Simulation summary

[r2SCAN molecular dynamics] (2×1)-reconstructed Si0.5Ge0.5(100) surface with one H bonded to each dimer atom and 0.8 HCl per nm² added afterward, recoil ejection of GeH2 from the surface, kick along the outward normal to the group GeH2 as a whole, which has 1 Ge-Si and 1 Ge-Ge bonds to the surface and whose Ge lies 1.76 Å below the highest atom, 1.22 nm² cell at 0 K, one trajectory after a recoil of 5.417 eV: pull-back force on GeH2 at 13.99 fs = 2.60 eV/Å, pull-back force on GeH2 at 31.59 fs = 3.22 eV/Å, pull-back force on GeH2 at 51.39 fs = 2.91 eV/Å, pull-back force on GeH2 at 82.85 fs = 1.16 eV/Å, pull-back force on GeH2 at 142.75 fs = 0.48 eV/Å